formula & symmetry & system & method & remark & result & measured \\
\hline
SiO2 & Fd-3m & - & HSE06 & - & total magnetic moment per atom 0.00 μ_B/atom & - \\
Sb$_2$SiTe$_5$ & P1, triclinic & - & r2SCAN+rVV10 & - & formation enthalpy -0.06 eV/atom & - \\
BiGaZrO$_5$ (bismuth gallium zirconium oxide) & Cc, monoclinic & - & r2SCAN+rVV10 & - & calculated band gap 3.18 eV & - \\
SrLaAl & P63/mmc & - & r2SCAN & - & theoretical density 4.18 g/cc; E$_{hull}$ (compound itself excluded from the hull) 211 meV atom⁻¹; cohesive energy per atom 3.21 eV/atom; electronic DOS g(E$_F$) 0.82 per eV per atom & - \\
CuCoCr$_2$Te$_6$ (copper cobalt chromium telluride) & P$\bar{4}$m2, tetragonal & - & r2SCAN+rVV10 & - & formation enthalpy -0.30 eV/atom & - \\
YGeO3 & P41212 & no spin & r2SCAN & - & formation enthalpy -2.77 eV/atom & - \\
YFeSc$_2$O$_6$ (yttrium iron scandium oxide) & P6$_3$/mmc, hexagonal & - & r2SCAN+U & - & theoretical density 3.58 g/cc; E$_{hull}$ (compound itself excluded from the hull) 313 meV atom⁻¹ & - \\
In2AlTe3 & C2/m & - & r2SCAN+rVV10 & - & shear elastic modulus 12 GPa; E 29 GPa & - \\
La$_3$Cu$_2$InO$_9$ (lanthanum copper indium oxide) & P$\bar{3}$c1, trigonal & (10$\bar{1}$0)-oriented surface & r2SCAN+U & - & surface energy per unit area 1.14 J/m^2 & - \\
WNi3P4 & P21/m & - & r2SCAN+rVV10 & - & theoretical density 7.81 g/cc; E$_{hull}$ (compound itself excluded from the hull) 73 meV atom⁻¹; cohesive energy per atom 5.10 eV/atom; electronic DOS g(E$_F$) 0.45 per eV per atom & - \\
TiV$_2$O$_4$ (titanium vanadium oxide) & P6$_3$mc, hexagonal & - & r2SCAN+U & - & altermagnetic (AM) stabilisation energy ΔE = min(E$_{non}$-AM) − min(E$_{AM}$) -0.9 meV per magnetic atom & - \\
intermetallic FeIrGa & Imm2, orthorhombic & - & r2SCAN+rVV10 & - & atomic volume 13.5 Å^3/atom & - \\
NaCuIn$_2$Te$_4$ (sodium copper indium telluride) & I$\bar{4}$, tetragonal & - & r2SCAN+rVV10 & the crystal is unstable & energy liberated on incorporation of O$_2$ 5.61 eV per molecule & - \\
SrCuSb$_2$O$_5$ & R$\bar{3}$, rhombohedral & - & r2SCAN & - & atomic volume 15.5 Å^3/atom & - \\
K$_2$LiSb$_3$O$_9$ & Pnn2, orthorhombic & - & r2SCAN & - & atomic volume 14.2 Å^3/atom & - \\
Ni2O & Pn-3m & - & r2SCAN+U & - & calculated direct band gap 0.11 eV & - \\
MnFeAs$_2$ (manganese iron arsenide) & Pmc2$_1$, orthorhombic & - & r2SCAN & - & formation enthalpy -0.23 eV/atom & - \\
AgAu$_2$BiO (silver gold bismuth oxide) & P2$_1$/c, monoclinic & - & r2SCAN+rVV10 & - & total magnetic moment per atom 0.00 μ_B/atom & - \\
LaMn$_3$AlN$_4$ (lanthanum manganese aluminum nitride) & P2/m, monoclinic & - & r2SCAN & - & theoretical density 5.93 g/cc; E$_{hull}$ (compound itself excluded from the hull) 42 meV atom⁻¹; cohesive energy per atom 5.03 eV/atom; electronic DOS g(E$_F$) 0.15 per eV per atom & - \\
Rh$_2$Sb (rhodium antimonide) & Pnma, orthorhombic & - & r2SCAN & - & theoretical density 11.26 g/cc; E$_{hull}$ (compound itself excluded from the hull) 6 meV atom⁻¹; cohesive energy per atom 4.82 eV/atom; electronic DOS g(E$_F$) 0.61 per eV per atom & - \\
intermetallic NiPd$_5$In$_2$ & P4/mmm, tetragonal & - & r2SCAN & - & total magnetic moment per atom 0.00 μ_B/atom & - \\
Ta2Ni3Si & P63/mmc & - & r2SCAN & - & shear elastic modulus 130 GPa; E 330 GPa & - \\
CdCr$_2$Se$_4$ spinel & - & - & r2SCAN+rVV10 & - & theoretical density 5.68 g/cc; E$_{hull}$ (compound itself excluded from the hull) -26 meV atom⁻¹; cohesive energy per atom 3.63 eV/atom & density = 5.68 g/cm³ (spinel) \\
TiTa2Co9 & P63/mmc & no spin & r2SCAN & - & formation enthalpy -0.06 eV/atom & - \\